Compound & Symmetry & System & Method & Remark & Theoretical band gap E$_g$ [eV] \\
\hline
monoclinic BeMg$_2$SeS$_2$ & Cm, no. 8 & - & HSE06 & - & 3.94 \\
In2TiZnN & P4/mmm & - & PBEsol+DMFT & - & 0.00 \\
tetragonal CaPdPtGe$_2$ (100) surface & I-4m2, no. 119 & 6.4 Å film & r²SCAN+SOC & - & 0.00 \\
YAl & Cmcm & - & rev-vdW-DF2 & - & 0.00 \\
tetragonal Cs$_3$H$_2$F (110) surface & I4/mmm, no. 139 & 6.1 Å film & r2SCAN & doubtful & 2.88 \\
monoclinic SrZrO$_3$ (001) surface & C2/c, no. 15 & 11.1 Å film & optB88-vdW & - & 3.62 \\
hexagonal NbMnAs & P-62m, no. 189 & - & HSE06 & not the ground state & 0.00 \\
tetragonal Pd$_2$Cu$_9$Au$_3$ & I4/mmm, no. 139 & - & PBEsol & - & 0.00 \\
orthorhombic MnAu$_2$Sn$_6$ (100) surface & Immm, no. 71 & 9.0 Å film & HSE06 & - & 0.00 \\
monoclinic Mn$_2$Ni$_4$Zn$_3$ (001) surface & C2/m, no. 12 & 14.7 Å film & r2SCAN & - & 0.00 \\
tetragonal TiAuAl (110) surface & I4mm, no. 107 & 4.1 Å film & rVV10+SOC & - & 0.00 \\
tetragonal CaPd$_2$InGa & P4/nmm, no. 129 & - & HSEsol & - & 0.00 \\